Computed values

amorphous silicon nitride with excess silicon and 13 at.% incorporated H (SiN:H, simulated as Si$_{52}$N$_{56}$H$_{16}$), one H2 molecule, at one cell's lowest site, centred 2.09 Å from the nearest atom of the undisturbed glass, closest contact H to H 2.10 Å
functional: PBE0-D3(BJ) on r2SCAN+rVV10 geometries
remark: not checked against measurements; the glass is a bond-switching model
gas insertion energy E$_{ins}$ (w.r.t. the free gas, negative for binding): -0.05 eV

an extra Sn atom in amorphous W2N, relaxed from the largest voids, mean over sites
functional: RPBE on r2SCAN geometries
remark: not checked against measurements; a learned potential made the glass; an estimate, as the glass settled further at some sites; the glass settled further at some sites
insertion energy relative to bulk Sn: 1.24 eV

tetragonal Nb$_{4}$N$_{3}$ (I4/mmm), substitutional bismuth on the niobium site (Bi$_{\mathrm{Nb}}$), the lowest of the inequivalent sites
functional: optB86b-vdW on r2SCAN geometries
remark: not checked against measurements
defect formation energy of dissolved Bi, chemical potentials fixed by bulk Bi and bulk Nb: 5.76 eV

cubic Ni$_{3}$Si (Pm$\bar{3}$m), substitutional calcium on the silicon site (Ca$_{\mathrm{Si}}$)
functional: optB86b-vdW on r2SCAN geometries
remark: not checked against measurements
defect formation energy of dissolved Ca, chemical potentials fixed by bulk Ca and bulk Si: 2.86 eV

trigonal W$_{2}$C (P$\bar{3}$1m), substitutional platinum on the carbon site (Pt$_{\mathrm{C}}$), the lowest of the inequivalent sites
functional: optB86b-vdW on r2SCAN geometries
remark: not checked against measurements
defect formation energy of dissolved Pt, carbon chemical potential from diamond, Pt from its bulk: 4.69 eV

tetragonal Ta$_{4}$N$_{5}$ (I4/m), substitutional osmium on the tantalum site (Os$_{\mathrm{Ta}}$)
functional: RPBE on r2SCAN geometries
remark: not checked against measurements
defect formation energy of dissolved Os, chemical potentials fixed by bulk Os and bulk Ta: 4.52 eV

cubic W (Im$\bar{3}$m), substitutional scandium (Sc$_{\mathrm{W}}$)
functional: PBEsol on r2SCAN geometries
remark: not checked against measurements
heat of solution of Sc from bulk scandium: 0.05 eV

Rh interstitial in a-Zr$_{2}$Al$_{2}$O$_{7}$, charge +1, Fermi level at mid-gap, mean over cells' lowest sites
functional: PBEsol on r2SCAN geometries
remark: not checked against measurements; a learned potential made the glass
insertion energy relative to bulk Rh: 1.96 eV
solution energy (atomic Rh reference): -4.71 eV